{"compound": "polar o-ZrO2 with 3.12% of the cations replaced by Ca and 1.56% of the O sites left vacant as compensation", "system": "ε = -1% (biaxial), (111) film, Zr31CaO63 SQS supercell, uniform P reversal along the tetragonal-mediated path", "method": "r2SCAN+rVV10", "remark": "this method missed its lab check; real films switch at far lower fields", "intrinsic coercive field from the path's steepest slope (forward) [MV/cm]": 7.8, "intrinsic coercive field from the path's steepest slope (backward) [MV/cm]": 6.0}
{"compound": "HF2⁻-induced splitting of B(OH)2-NHSiH3 (SiBN model cluster) at its B–N bond under aqueous conditions", "system": "microsolvated by 3 extra waters, 1 mol/L etchant, associative route", "method": "ωB97M-V/C-PCM//B3LYP-D4", "remark": "this method missed its lab check", "Gibbs energy of the product complex relative to the separated reactants (25 °C) [kJ/mol]": 11.7}
{"compound": "clean GaN(000-1)-(2×2) with Ga adatoms", "system": "reaction H2O(g) → OH* + H* (dissociative adsorption; OH goes to the Ga adatom and H to the N rest atom) at an adatom and the nearest rest atom (bare Ga and bare N), 1.05 nm² supercell", "method": "r2SCAN+rVV10", "length of the new O-Ga bond in the product [Å]": 1.78, "length of the new H-N bond in the product [Å]": 1.02}
{"compound": "CH2C(C)C(CH2)CH2* → CH2CCH2* + CH2CC* on Al-terminated RuAl(100)", "method": "RPBE//rev-vdW-DF2", "remark": "not checked against measurements", "reaction energy (each species adsorbed separately) [eV]": 0.12}
{"compound": "dissociative ionization of gaseous W(CO)5(N2) by electron impact to give W(CO)4(N2) + CO⁺ + 2 e⁻", "method": "ωB97M-V//ωB97X-D3(BJ)", "remark": "not checked against measurements", "thermochemical threshold energy at 0 K [eV]": 16.05}
{"compound": "wurtzite ZnO", "space_group": "P63mc", "system": "Si on Zn's site next to a vacancy of Zn, in its lowest form at each charge", "method": "HSE06", "remark": "not checked against measurements", "lowest principal value of the elastic dipole (positive if it expands the crystal) (charge 0) [eV]": -3.4, "middle principal value of the elastic dipole (positive if it expands the crystal) (charge 0) [eV]": -2.7, "highest principal value of the elastic dipole (positive if it expands the crystal) (charge 0) [eV]": 0.1}
{"compound": "a-Al2O3 on a-SiO2", "system": "Al atom (bonded to 3 O at 1.77 to 1.78 Å and 1 Si at 2.39 Å; 1.6 Å from the defect's centre; 2.0 Å into the amorphous Al2O3 from the interface) at an O vacancy (charge 0; 0.6 Å into the amorphous Al2O3 from the interface) in a stack", "method": "HSE06 ΔSCF", "remark": "atoms' shifts narrowly missed their lab check; one small model of the interface; the frozen core made Al's shifts 12% off in test molecules", "core-level Al 2p binding-energy shift (relative to the mean line inside the amorphous Al2O3 without the defect) [eV]": -0.98}
{"compound": "amorphous In-Zn-O with In:Zn = 1:1", "system": "O atom (bonded to 2 In and 2 Zn; 2.83 Å from the defect) at an O vacancy holding one H (charge +1; as H on metal; the missing O was bonded to 3 In and 1 Zn; nearest metals In at 2.0 Å, In at 2.3 Å, In at 2.5 Å, Zn at 2.6 Å and Zn at 2.6 Å)", "method": "r2SCAN", "remark": "such values missed their lab check; a learned potential made the glass", "quadrupole coupling C_Q of ¹⁷O [MHz]": -2.36, "field-gradient asymmetry η": 0.61}
{"compound": "the gas-phase dissociative ionization e⁻ + W(CO)3(NH3) → W(CO)3⁺ + NH3 + 2 e⁻", "method": "B2GP-PLYP-D3(BJ)//ωB97X-D3(BJ)", "remark": "not checked against measurements", "thermochemical threshold energy at 0 K [eV]": 9.90}
{"compound": "gaseous SiHI2⁻", "system": "singlet, anion of: diiodosilyl radical", "method": "ωB97X-D3(BJ)", "zero-point energy [eV]": 0.253}
{"compound": "Al3Sc (scandium trialuminide)", "space_group": "Pm-3m, No. 221", "system": "off-center H on Al's site", "method": "LAK + defect scattering theory", "remark": "not checked against measurements", "residual resistivity in the dilute limit [μΩ cm per at.%]": 10.4}
{"compound": "AlN", "space_group": "P63mc", "system": "ordered alloy with Si on 1 of 8 N sites, wurtzite structure, neutral Al8N7Si cell of symmetry P3m1, in tension along [0001], other stresses relaxed", "method": "r2SCAN", "remark": "run without spin, though a magnetic state lies lower at the highest stress", "volume change (at 10.4% tensile strain) [%]": 6.9, "volume change (at 10.7% tensile strain) [%]": 7.2, "volume change (at 11% tensile strain) [%]": 7.4}
{"compound": "isolated neutral H–Ba atom pair", "system": "pair energy minus the sum of the isolated-atom energies, lowest state found", "method": "scalar-relativistic PBE0", "remark": "not checked against measurements", "interaction energy (1.2 Å apart) [eV]": 6.280, "interaction energy (1.3 Å apart) [eV]": 3.708, "interaction energy (1.4 Å apart) [eV]": 1.884, "interaction energy (1.5 Å apart) [eV]": 0.570, "interaction energy (1.6 Å apart) [eV]": -0.379, "interaction energy (1.8 Å apart) [eV]": -1.538}
{"compound": "Cu(111) (clean surface)", "system": "C atom (in CO; bonded to O, and to 3 Cu of the surface) of reacted tricarbonyl(1,3-cyclohexadiene)ruthenium (split into C8H8O2Ru (on Cu) and CO (on Cu)), coverage 1.14 × 10¹⁴ cm⁻²", "method": "r2SCAN ΔSCF on r2SCAN+rVV10 geometries", "remark": "not checked against measurements; other products may be lower", "core-level C 1s binding-energy shift (relative to C bonded to O and Ru in gaseous Ru(chd)(CO)3, after adding the adsorbate-free surface's work function) [eV]": -2.55, "initial-state part of the C 1s shift (relative to C bonded to O and Ru in gaseous Ru(chd)(CO)3, after adding the adsorbate-free surface's work function) [eV]": 0.76, "final-state (screening) part of the C 1s shift (relative to C bonded to O and Ru in gaseous Ru(chd)(CO)3, after adding the adsorbate-free surface's work function) [eV]": -3.31}
{"compound": "layer of atomic F on the Si-terminated C54-TiSi2(111) surface", "system": "axes a < b < c, 4.4 F atoms/nm²", "method": "r2SCAN+rVV10 on rescaled rev-vdW-DF2 geometries", "remark": "the same calculation in rev-vdW-DF2 missed its lab check on pure metals; the clean surface is partly reconstructed; metastable, as a structure with another adatom moved lies lower", "mean adsorption energy per F atom (F taken from gaseous HF minus ½ H2, negative if exothermic) [eV]": -1.18}
{"compound": "the gas-phase dissociative ionization e⁻ + Zn(OEt)2 → Zn(OEt) + OEt⁺ (rearranged) + 2 e⁻", "method": "PBE0-D3(BJ)//ωB97X-D3(BJ)", "remark": "not checked against measurements", "thermochemical threshold energy at 0 K [eV]": 9.74}